compound & symmetry & case & method & remark & lattice thermal conductivity at 200 K [W/(m K)] & lattice thermal conductivity at 400 K [W/(m K)] & lattice thermal conductivity at 600 K [W/(m K)] \\
\hline
Si & - & Co_i center, charge state +1, 2 unpaired electrons, free-carrier scattering neglected, defect concentration 1 × 10²⁰ cm⁻³ & r2SCAN + T-matrix and Boltzmann transport & this method missed its lab check on dopants that give free carriers; leaves out scattering by the defect's spin or reorientation & 135 & 69.7 & 47.9 \\
GaAs & - & Pt_i center, neutral defects at 1e20 cm⁻³ & PBEsol (partly with r2SCAN force constants) + T-matrix and Boltzmann transport & the same calculation in r2SCAN missed its lab check; rough, as an atom is too loosely held to be harmonic & 18.3 & 11.8 & 8.80 \\
4H-SiC & P6_3mc & Mn_Si center, 4H polytype, quasi-cubic Si site, q = -1, spin moment 4 μB, defect density 1e20 cm⁻³, without phonon-carrier scattering, isotropic average & r2SCAN + T-matrix and Boltzmann transport & this method missed its lab check on dopants that give free carriers; the defect's scattering is probably a little low; leaves out scattering by the defect's spin or reorientation; rough, as its electronic state depends on the k-points; sensitive to a small gap between the defect's levels & 281 & 125 & 86.1 \\
beta-Si3N4 & - & P_Si center, q = -3, P relaxed off-site to a vacancy–interstitial-like geometry, no electron–phonon scattering, defect density 1e20 cm⁻³, isotropic average & PBEsol (partly with r2SCAN force constants) + T-matrix and Boltzmann transport & the same calculation in r2SCAN missed its lab check on dopants that give free carriers; the defect's scattering is probably a little low; may not be converged in the phonon mesh; this method makes the pure crystal's conductivity far too high & 96.9 & 53.0 & 38.4 \\